{"compound": "gaseous HfHCl2⁻", "system": "singlet, anion of: dichlorohydridohafnium", "method": "ωB97X-D3(BJ)", "zero-point energy correction [eV]": 0.128}
{"compound": "low-density amorphous InGaZnO4 (5.24 g/cm³)", "system": "O atom (bonded to 1 Ga and 2 Zn; to 1 In, 1 Ga and 1 Zn without the defect; 3.25 Å from the defect) at interstitial H (charge +1; as a hydroxyl; nearest metals Zn at 2.6 Å, Zn at 2.6 Å, In at 2.8 Å, In at 2.9 Å and Ga at 3.2 Å)", "method": "r2SCAN", "remark": "not checked against measurements; a learned potential made the glass; without the cell's charged background, about 0.2 eV higher per unit of positive charge; with the core hole its sign may differ", "O 1s XPS binding energy shift (initial-state approximation) referenced to the mean of all O sites in the defect-free film [eV]": -0.14, "initial-state chemical shift of the O 1s XPS binding energy from the same atom's defect-free value [eV]": 0.35}
{"compound": "diamond cubic Si", "system": "complex formed by a substitutional Zn dopant and O at an interstitial site (Zn_Si–O_i), charge -1, spin 1/2, about Cs symmetry, nucleus: Si with 4 Si at 2.32 to 2.37 Å, 2.32 Å from the atom with the most spin, mean of 2 alike", "method": "HSE06", "remark": "the isotropic part lacks core polarization", "A_iso(²⁹Si) [MHz]": -22.5, "anisotropic part b of the silicon-29 hyperfine interaction (where A∥ = a + 2b) [MHz]": -3.30}
{"compound": "bare Ru(0001)", "system": "tricarbonyl(trimethylenemethane)ruthenium adsorbed on a full inhibitor layer of butylamine (bound by BuNH2 → C4H10N* + ½ H2; 2.5 per nm²), 1.57 nm² cell, gas at 10 Pa", "method": "transition-state theory on r²SCAN+rVV10", "remark": "not checked against measurements; it binds more strongly between the inhibitors; with estimated vibrations", "log10(θ) at adsorption-desorption equilibrium for the intact molecule, 250 °C, reactions ignored": -8.4}
{"compound": "bare m-ZrO2(-111) surface", "system": "intact adsorbed aniline, areal coverage of 0.75 per square nanometer", "method": "r²SCAN on r²SCAN+rVV10 geometries", "adsorbate-induced vacuum level shift relative to the adsorbate-free surface [eV]": -0.64}
{"compound": "three-coordinated Si bonded to one Ge, one O and one Si near the interface of HfO2/SiO2 on Si0.75Ge0.25(001) biaxially strained to Si", "system": "0.6 Å into the Si0.75Ge0.25 from interface 1, the upper (001) face of Si0.75Ge0.25 against SiO2, total charge +1, reaction: Si-H + H on an anion → bare Si + H2", "method": "HISS", "remark": "one path at one site in one model; the reactants have a lower arrangement; the same calculation in HSE06 missed its lab check", "activation energy of the forward reaction [eV]": 0.32, "reaction energy, ΔE [eV]": 0.07}
{"compound": "pristine C54-TiSi2(001)", "system": "reaction [C4H9O3P]H* + MoCl5 → [C4H9O3P]MoCl4* + HCl at a full inhibitor layer of butylphosphonic acid (bound by BuPO3H2 → PC4H10O3* + H*; 3.8 per nm²), simulation cell cross-section 1.57 nm²", "method": "rev-vdW-DF2//r²SCAN+rVV10", "remark": "not checked against measurements; the separated products may be too high; the slab has a lower form", "overall reaction energy, separated reactants to separated products [eV]": 0.28}
{"compound": "isolated slab of 3 cation layers cleaved from bulk rutile TiO2 (P42/mnm) along the (001) plane", "system": "clean slab with symmetry constraints", "method": "r²SCAN+rVV10", "remark": "not checked against measurements; keeps its phase only while its symmetry is held", "⟨q_Bader⟩ of cations in cation layer 1 (surface layer = 1, average of both faces) [e]": 2.22, "⟨q_Bader⟩ of cations in cation layer 2 (surface layer = 1, average of both faces) [e]": 2.36}
{"compound": "gas-phase dissociation SiMe(OH)3 → Si(OH)3 + CH3", "method": "CCSD(T)//ωB97X-D3(BJ)", "remark": "not checked against measurements", "bond dissociation energy D_0 [eV]": 4.15}
{"compound": "amorphous SiO2 with 4.1 OH per nm²", "system": "reaction O-H* + MoO2Br2 → O-MoOBr2(OH)*, 1.45 nm² cell, gas at 10 Pa", "method": "transition-state theory on ωB97M-V//r²SCAN+rVV10", "remark": "r2SCAN+rVV10 missed its lab check on sticking probabilities; one patch of a glass that a learned potential made; the slab has a lower form; with estimated vibrations", "log10 of the forward rate constant from the adsorbed state (s⁻¹) at 250 °C": 5.9}
{"compound": "4H-SiC", "system": "substitutional Al on the C site (Al_C), lattice site of multiplicity 2 and Wyckoff letter b, bonded to 4 Si, bond lengths averaging 1.88 Å", "method": "r²SCAN with HSE06 band edges", "remark": "an unsure finite-size correction; the host's gap may be too narrow; this method missed its lab check", "trap level Et − Ev (4+/3+) [eV]": 0.43, "trap depth Ec − Et (4+/3+) [eV]": 2.71}
{"compound": "amorphous In-Ga-Zn oxide (In:Ga:Zn = 10:1:1)", "system": "O atom (bonded to 3 In; 2.94 Å from the defect) at an O vacancy (charge +2; the missing O was bonded to 3 In; nearest metals In at 2.3 Å, In at 2.5 Å, In at 3.0 Å, In at 3.2 Å and In at 3.5 Å)", "method": "r2SCAN", "remark": "such values missed their lab check; a learned potential made the glass", "nuclear quadrupole coupling constant C_Q of ¹⁷O [MHz]": 5.20, "asymmetry parameter of the nuclear quadrupole interaction": 0.32}